First-principles data

Within PET-OMAD-S (machine-learned potential), GaAg<sub>2</sub>PdY<sub>4</sub> in No. 166 is found to have a G<sub>VRH</sub> of 29.20 GPa, a VRH-averaged elastic modulus E of 77.75 GPa, a single-crystal elastic constant C11 of 117.9 GPa, a single-crystal elastic constant C12 of 60.61 GPa, a single-crystal elastic constant C13 of 51.36 GPa and a single-crystal elastic constant C33 of 129.0 GPa.
Ga substituting for In in orthorhombic LaInO3 in Pnma (1 in 8) was studied in DFT-r2SCAN, where its lattice parameter along the a axis equals 5.904 Å, its lattice constant b equals 8.197 Å, its length of lattice vector c equals 5.711 Å, its average of the 6 shortest interatomic distances from the doping site equals 2.036 Å and its relative change in volume per atom equals -1.821 %.